Q: What does r²SCAN give for HgMgSe3Zn in P3m1?
A: The hole eff. mass (directional harmonic avg.) is 0.249 mₑ.

Q: What does AM05 give for ScAuS2 in R3m?
A: The hole eff. mass (directional harmonic avg.) is 0.389 mₑ and the structural energy difference relative to the R-3m form is 101.8 meV atom⁻¹.

Task: estimate the r2SCAN+D3(BJ)-ATM result for KAsF4 in C2 (remark: doubtful).
Answer: hole eff. mass (directional harmonic avg.) 6.388 mₑ

Task: estimate the r²SCAN result for As3Be4K in P4/mmm.
Answer: hole eff. mass (directional harmonic avg.) 0.285 mₑ

Q: What does GGA-PBEsol give for MgZn3Se4 in P-43m?
A: The hole eff. mass (directional harmonic avg.) is 0.275 mₑ, the isotropic shear modulus μ (Hill approximation) is 23.64 GPa, the Hill-averaged Young's modulus is 62.74 GPa, the second-order elastic constant C11 is 79.98 GPa and the second-order elastic constant C12 is 50.63 GPa.

Task: estimate the r2SCAN+rVV10 result for F6MnSr in R-3m.
Answer: hole eff. mass (directional harmonic avg.) 4.157 mₑ and highest spin moment of any atom 2.560 Bohr magnetons

Task: estimate the HSE06 result for ordered Al0.5Ga0.5As0.75Sb0.25 in Amm2.
Answer: hole eff. mass (directional harmonic avg.) 0.187 mₑ

Task: estimate the SOGGA11 result for CdSe4SiTl2 in I-42m (remark: doubtful: it relaxed to a cell whose proportions differ from the given one's by over 8%).
Answer: hole eff. mass (directional harmonic avg.) 2.668 mₑ

Q: What does GGA-PBEsol give for KLiMgO2 in C2/m (remark: doubtful)?
A: The hole eff. mass (directional harmonic avg.) is 2.694 mₑ.

Task: estimate the r²SCAN result for ordered PbS0.5Se0.25Te0.25 in Cm (remark: doubtful).
Answer: hole eff. mass (directional harmonic avg.) 0.158 mₑ

Q: What does r²SCAN give for ordered Ga0.8Al0.2P0.6As0.4 in Imm2?
A: The hole eff. mass (directional harmonic avg.) is 0.309 mₑ.

Task: estimate the WC result for Cu2MgS2SiTe2 in C2 (remark: doubtful).
Answer: hole eff. mass (directional harmonic avg.) 0.393 mₑ

Task: estimate the GGA-PBEsol result for AuBaSbTe3 in P21/m (remark: doubtful: the gap is so narrow that the bands may be inverted).
Answer: hole eff. mass (directional harmonic avg.) 0.836 mₑ

Task: estimate the mTASK result for HgO3Sr2 in R-3m.
Answer: hole eff. mass (directional harmonic avg.) 1.612 mₑ

Task: estimate the mTASK result for Al2AsGaSb2 in P3m1.
Answer: hole eff. mass (directional harmonic avg.) 0.225 mₑ

Task: estimate the HSE06 result for AsCd2N3Si2 in C2.
Answer: hole eff. mass (directional harmonic avg.) 0.655 mₑ

Q: What does rVV10 give for ordered SiSe0.5S1.5 in P-3m1?
A: The hole eff. mass (directional harmonic avg.) is 0.568 mₑ, the isotropic shear modulus μ (Hill approximation) is 27.54 GPa, the Hill-averaged Young's modulus is 68.26 GPa, the second-order elastic constant C11 is 171.7 GPa, the second-order elastic constant C12 is 41.45 GPa and the second-order elastic constant C13 is 10.50 GPa.

Task: estimate the LDA result for NaAgHgSiTe4 in I-4.
Answer: hole eff. mass (directional harmonic avg.) 0.392 mₑ

Q: What does r2SCAN+D3(BJ) give for Sc3SbSe2Te4 in R3m?
A: The hole eff. mass (directional harmonic avg.) is 0.503 mₑ.

Q: What does GGA-PBEsol give for As2CRb2 in C2/m (remark: doubtful)?
A: The hole eff. mass (directional harmonic avg.) is 1.073 mₑ.

Q: What does HSE06 give for GaAl4N2P3 in I-4m2 (remark: doubtful)?
A: The hole eff. mass (directional harmonic avg.) is 0.365 mₑ.

Q: What does GGA-PBEsol give for BMg3N3 in P63/m?
A: The hole eff. mass (directional harmonic avg.) is 1.955 mₑ, the isotropic shear modulus μ (Hill approximation) is 91.95 GPa, the Hill-averaged Young's modulus is 226.1 GPa, the structural energy difference relative to the P63/mmc form is -31.48 meV atom⁻¹ and the Poisson's ratio from the Hill-averaged bulk and shear moduli is 0.230.

Q: What does r²SCAN give for F6PbSr in P312 (remark: doubtful)?
A: The hole eff. mass (directional harmonic avg.) is 6.753 mₑ.

Q: What does HSEsol+SOC give for SnSiGe4N8 in Pm (remark: doubtful)?
A: The hole eff. mass (directional harmonic avg.) is 1.949 mₑ.

Task: estimate the GGA-PBEsol result for InB4P4Sb in I-4.
Answer: hole eff. mass (directional harmonic avg.) 0.451 mₑ, isotropic shear modulus μ (Hill approximation) 96.94 GPa, Hill-averaged Young's modulus 231.7 GPa, second-order elastic constant C11 236.0 GPa and second-order elastic constant C12 59.01 GPa

Task: estimate the GGA-PBEsol result for CaHfLa2O6 in R3.
Answer: hole eff. mass (directional harmonic avg.) 2.137 mₑ, isotropic shear modulus μ (Hill approximation) 56.98 GPa, Hill-averaged Young's modulus 146.5 GPa, second-order elastic constant C11 240.1 GPa and second-order elastic constant C12 119.0 GPa

Task: estimate the rVV10 result for MnO4Pt in P-1.
Answer: hole eff. mass (directional harmonic avg.) 1.254 mₑ, isotropic shear modulus μ (Hill approximation) 46.29 GPa, Hill-averaged Young's modulus 115.5 GPa, ω_max(Γ) of the simulation cell 568.0 1/cm, highest spin moment of any atom 2.563 Bohr magnetons and Poisson's ratio from the Hill-averaged bulk and shear moduli 0.248

Q: What does MS-B86bl give for ordered PbS0.25Se0.25Te0.5 in Pmm2?
A: The hole eff. mass (directional harmonic avg.) is 0.110 mₑ.

Task: estimate the MS2 result for TaPtTl in F-43m.
Answer: hole eff. mass (directional harmonic avg.) 0.570 mₑ

Task: estimate the LMBJ result for Au2SiS3 in Cmc21.
Answer: hole eff. mass (directional harmonic avg.) 0.778 mₑ

Task: estimate the r2SCAN+rVV10 result for Mg5Se8Sn3 in R-3m.
Answer: hole eff. mass (directional harmonic avg.) 0.550 mₑ

Task: estimate the MS0 result for Ge3N8Si2Zr in R-3m.
Answer: hole eff. mass (directional harmonic avg.) 0.918 mₑ